Calculations on Fm-3m Au(111) on Fm-3m SrS(100), fit 2 with r2SCAN+rVV10 (remark: this method failed a lab check: work of separation) yield a work of separation W_sep of 0.840 J/m^2.
Calculations on P63mc AlN(10-10) on R-3 MgTiO3(10-14), fit 2 with r2SCAN+rVV10 yield a work of separation W_sep of 1.83 J/m^2, a shortest nearest-neighbour distance across the interface of 1.76 Å and a dipole potential step across the interface of 0.182 eV.